| Compound | Space group | Theory | Result |
|---|---|---|---|
| monoclinic C8H10MnN4O6 | P2_1/c | r²SCAN+rVV10 shifted to the HSE06 gap | refractive index at 589 nm (at 48° from c) 1.49; refractive index at 589 nm (along b) 1.80; refractive index at 589 nm (at 40° from a) 1.82 |
| monoclinic Sr3OSe2 | C2/c | r²SCAN+rVV10 shifted to the HSE06 gap | refractive index at 589 nm (along b) 2.17; refractive index at 589 nm (at 17° from a) 2.19; refractive index at 589 nm (at 21° from c) 2.21 |
| monoclinic CaMgBr4 | P2/m | r²SCAN+rVV10 shifted to the HSE06 gap | refractive index at 589 nm (nearly perpendicular to the ab plane) 1.82; refractive index at 589 nm (along b) 1.85; refractive index at 589 nm (at 6° from a) 1.85 |
| orthorhombic Li5SbS4Cl2 | Amm2 | r²SCAN shifted to the HSE06 gap | refractive index at 589 nm (along a) 2.10; refractive index at 589 nm (along b) 2.11; refractive index at 589 nm (along c) 2.15 |
| RbCuHfSe2S | Cmcm | r²SCAN shifted to the HSE06 gap | refractive index at 589 nm (along a) 3.07; refractive index at 589 nm (along b) 2.65; refractive index at 589 nm (along c) 3.16 |
| orthorhombic DyAlO3 (dysprosium aluminate) | Pnma | r²SCAN shifted to the HSE06 gap | refractive index at 589 nm (along a) 1.93; refractive index at 589 nm (along b) 1.91; refractive index at 589 nm (along c) 1.94 |
| C8H15F6N2P | P21/m | r²SCAN+rVV10 shifted to the HSE06 gap | refractive index at 589 nm (along b) 1.46; refractive index at 589 nm (at 34° from a) 1.56; refractive index at 589 nm (at 19° from c) 1.60 |
| Ba3Al2P4 | C2/c | r²SCAN+rVV10 shifted to the HSE06 gap | refractive index at 589 nm (at 22° from c) 3.23; refractive index at 589 nm (along b) 3.40; refractive index at 589 nm (at 17° from a) 3.49 |
| double perovskite Sr2CuIrO6 | - | r²SCAN shifted to the HSE06 gap | refractive index at 589 nm (across c) 5.02; refractive index at 589 nm (along c) 3.25 |
| trigonal Y6Al2SiS14 | P3 | r²SCAN shifted to the HSE06 gap | refractive index at 589 nm (across c) 2.62; refractive index at 589 nm (along c) 2.60 |
| triclinic C12H6N4 | P-1 | r²SCAN+rVV10 shifted to the HSE06 gap | refractive index at 589 nm (at 27° from a) 1.53; refractive index at 589 nm (at 27° from b) 1.90; refractive index at 589 nm (at 19° from c) 2.64 |
| monoclinic RbTlZnBr4 | P2_1/m | r²SCAN+rVV10 shifted to the HSE06 gap | refractive index at 589 nm (along b) 1.92; refractive index at 589 nm (nearly perpendicular to the bc plane) 1.93; refractive index at 589 nm (at 7° from c) 1.97 |
| triclinic C18H14N4O2 | P-1 | r²SCAN+rVV10 shifted to the HSE06 gap | refractive index at 589 nm (at 52° from c) 1.62; refractive index at 589 nm (at 14° from a) 1.95; refractive index at 589 nm (at 41° from c) 2.27 |
| tetragonal MgNi2O4 | I4_1/amd | r²SCAN+U shifted to the HSE06 gap | refractive index at 589 nm (across c) 2.83; refractive index at 589 nm (along c) 2.78 |
| orthorhombic K2SnCl4·H2O | Pnma | r²SCAN shifted to the HSE06 gap | refractive index at 589 nm (along a) 1.83; refractive index at 589 nm (along b) 1.81; refractive index at 589 nm (along c) 1.77 |
| monoclinic NaBiP4O12 | P2_1/c | r²SCAN shifted to the HSE06 gap | refractive index at 589 nm (along b) 1.68; refractive index at 589 nm (at 4° from a) 1.70; refractive index at 589 nm (nearly perpendicular to the ab plane) 1.73 |
| orthorhombic Rb2Zn3S4 | Ibam | r²SCAN shifted to the HSE06 gap | refractive index at 589 nm (along a) 2.19; refractive index at 589 nm (along b) 2.18; refractive index at 589 nm (along c) 2.12 |
| orthorhombic C5H8ClNO3 | P2_12_12_1 | r²SCAN+rVV10 shifted to the HSE06 gap | refractive index at 589 nm (along a) 1.64; refractive index at 589 nm (along b) 1.59; refractive index at 589 nm (along c) 1.60 |
| tetragonal Cs2GeI2Br2 | I4/mmm | r²SCAN+rVV10 shifted to the HSE06 gap | refractive index at 589 nm (across c) 2.48; refractive index at 589 nm (along c) 2.28 |
| KBi(SO4)2 | R32 | r²SCAN shifted to the HSE06 gap | refractive index at 589 nm (across c) 1.75; refractive index at 589 nm (along c) 1.79 |
| orthorhombic CsNpNbO6 | Imma | r²SCAN shifted to the HSE06 gap | refractive index at 589 nm (along a) 2.24; refractive index at 589 nm (along b) 2.19; refractive index at 589 nm (along c) 2.19 |
| orthorhombic La2(CN2)NCl | Cmmm | r²SCAN shifted to the HSE06 gap | refractive index at 589 nm (along a) 2.24; refractive index at 589 nm (along b) 2.30; refractive index at 589 nm (along c) 2.18 |
| orthorhombic Cs4RbNp3O12 | Immm | r²SCAN shifted to the HSE06 gap | refractive index at 589 nm (along a) 1.99; refractive index at 589 nm (along b) 1.96; refractive index at 589 nm (along c) 1.95 |
| trigonal Tm2O2Se (thulium oxyselenide) | P-3m1 | r²SCAN shifted to the HSE06 gap | refractive index at 589 nm (across c) 2.29; refractive index at 589 nm (along c) 2.33 |
| triclinic ordered Ge0.4375Si0.5625 | P1 | r²SCAN shifted to the HSE06 gap | refractive index at 589 nm (at 15° from c) 4.08; refractive index at 589 nm (at 32° from a) 4.10; refractive index at 589 nm (at 29° from b) 4.10 |
| triclinic C16H12N2O6Zn | P-1 | r²SCAN+rVV10 shifted to the HSE06 gap | refractive index at 589 nm (at 29° from b) 1.63; refractive index at 589 nm (at 38° from a) 1.88; refractive index at 589 nm (at 38° from c) 2.06 |
| CaV(PO4)2 | C2/m | r²SCAN+U shifted to the HSE06 gap | refractive index at 589 nm (at 15° from b) 1.84; refractive index at 589 nm (at 23° from c) 1.84; refractive index at 589 nm (at 20° from a) 2.02 |
| trigonal KHgRuBr6 | P312 | r²SCAN+rVV10 shifted to the HSE06 gap | refractive index at 589 nm (across c) 2.29; refractive index at 589 nm (along c) 2.05 |
| monoclinic NaSbSe2 | C2/c | r²SCAN+rVV10 shifted to the HSE06 gap | refractive index at 589 nm (at 12° from a) 3.53; refractive index at 589 nm (along b) 3.54; refractive index at 589 nm (at 22° from c) 4.07 |
| triclinic C28H24Co2N6O12 | P-1 | r²SCAN+rVV10 shifted to the HSE06 gap | refractive index at 589 nm (at 18° from c) 1.70; refractive index at 589 nm (at 45° from b) 1.78; refractive index at 589 nm (at 26° from a) 1.97 |
| orthorhombic LiAgS | Fddd | r²SCAN shifted to the HSE06 gap | refractive index at 589 nm (along a) 2.53; refractive index at 589 nm (along b) 2.53; refractive index at 589 nm (along c) 2.44 |
| EuSc2Se4 | Pnma | r²SCAN shifted to the HSE06 gap | refractive index at 589 nm (along a) 2.96; refractive index at 589 nm (along b) 2.63; refractive index at 589 nm (along c) 2.97 |